{"formula": "Mn2AlB2 MAB phase", "case": "-1.2% biaxial strain in the (100) plane", "xc": "HSE06", "magnetization M [μB per atom]": 0.20}
{"formula": "Cu6MoO8", "sg": "Pm-3", "case": "-3.6% uniaxial strain along [110]", "xc": "SevenNet-0 (machine-learned potential)", "energy relative to the unstrained structure [meV/atom]": 1.257, "uniaxial tensile stress (negative in compression) [GPa]": -1.014}